Computed values

Compound & Symmetry & Case & Functional & Result \\
\hline
MoTe16Se7O56 & Cm & - & HSE06+D3 & enthalpy of formation -0.9 eV atom⁻¹ \\
LuPt$_2$Cu$_3$ intermetallic & No. 191 & (21-31)-oriented surface & r2SCAN+rVV10 & surface energy σ 2.0 J/m² \\